Computed values

niobium vanadium carbide NbVC (space group P3m1), point defect S_C (next to 6 V), sublattice concentration 1/12 by PET-MAD-S 1.6 (machine-learned potential) → substitutional energy 0.03 eV
LiNbO3-type ZnSnO3 (space group R3c), P substituting for Zn, 1 in 8 by MACE-MPA-0 (machine-learned potential) → substitutional energy 2.29 eV
V4SnC2Se (space group P-6m2), point defect B_C, sublattice concentration 1/8 by hybrid DFT (HSE06) → substitutional energy 0.27 eV
strontium scandium oxide SrSc2O4 (space group Cmcm), point defect Lu_Sc, sublattice concentration 1/12 by AM05 (remark: doubtful: it includes the strain energy of another functional's geometry) → substitutional energy 0.20 eV
G-phase Ti6Ni7Al16, point defect Cd_Al (12-fold site), sublattice concentration 1/16 by hybrid DFT (HSE06) → substitutional energy 1.86 eV
intermetallic Fe4Co5 (space group I4/mmm), point defect Al_Fe, sublattice concentration 1/12 by DFT-PBEsol → substitutional energy -0.96 eV
intermetallic Fe3Ni13 (space group P-6m2), point defect Au_Ni (next to 12 Ni), sublattice concentration 1/39 by MACE-MPA-0 (machine-learned potential) → substitutional energy 0.66 eV
Y3Sc3In2N8 (space group Pm), Pb substituting for In (site 1 of 2), 1 in 4 by vdW-DF3-opt1 → substitutional energy 1.98 eV
PbCd3Se3Te (space group Pmm2), As substituting for Te, 1 in 4 by DFT-PBEsol → substitutional energy 1.36 eV
barium yttrium antimonide Ba3YSb3 (space group C2/c), point defect Sr_Ba (4-fold site), sublattice concentration 1/12 by MS0 (remark: doubtful: it includes the strain energy of another functional's geometry) → substitutional energy 0.16 eV
vanadium cobalt nickel silicide VCo2NiSi5 (space group P3m1), point defect As_Si (site 1 of 5), sublattice concentration 1/20 by hybrid DFT (HSE06) → substitutional energy 0.65 eV
tungsten phosphide W3P (space group C2), point defect Te_P, sublattice concentration 1/8 by MACE-MPA-0 (machine-learned potential) → substitutional energy 4.15 eV